compound & symmetry & system & method & D(E) averaged from about 0.2 eV below to about 0.2 eV above E$_{F}$ [states/eV per atom] & spin polarization near the Fermi level [%] & maximum spin magnetic moment on a single atom [μB] \\
\hline
FeCoPt5 & R3m & +1% uniaxial strain along [0001] & r²SCAN & 0.809 & -30.28 & 3.213 \\